DFT results

| formula | system | method | m(SiBr) within the atomic spheres at t = 9.59 fs [Bohr magnetons] | m(SiBr) within the atomic spheres at t = 19.66 fs [Bohr magnetons] | m(SiBr) within the atomic spheres at t = 30.09 fs [Bohr magnetons] | m(SiBr) within the atomic spheres at t = 42.84 fs [Bohr magnetons] | m(SiBr) within the atomic spheres at t = 54.34 fs [Bohr magnetons] | m(SiBr) within the atomic spheres at t = 66.46 fs [Bohr magnetons] |
|---|---|---|---|---|---|---|---|---|
| pristine Si(100) in the p(2×2) buckled-dimer reconstruction after an uptake of 6.8 Br atoms nm⁻² | recoil ejection of SiBr from the surface, individual trajectory after a 16.57 eV surface-normal kick toward the vacuum on SiBr as a whole, linked to the slab by 3 Si–Si bonds, its Si located 2.10 Å below the uppermost atom, 1.18 nm² cell at 0 K | r²SCAN molecular dynamics | 0.00 | 0.00 | 0.00 | 0.22 | 0.14 | 0.12 |